[rMS-RPBEl] (110) Y8Al surface in I4/mmm, No. 139, 7.4 Å slab: density of states within about 0.2 eV of the Fermi level = 1.731 states/eV per atom
[hybrid DFT (HSE06)] Rb2MgCl2I2 in I4/mmm, No. 139: computed smallest direct gap = 4.620 eV, hole mass (harmonic mean over directions) = 1.116 m_e